Simulation summary

gaseous i-C3F7I, name: heptafluoro-2-iodopropane by G0W0@ωB97X-D3(BJ)//ωB97X-D3(BJ) (remark: not checked against measurements) -> vertical ionization energy from occupied level 17 (counted from the HOMO, degenerate levels as one) 26.9 eV, vertical ionization energy from occupied level 18 (counted from the HOMO, degenerate levels as one) 39.1 eV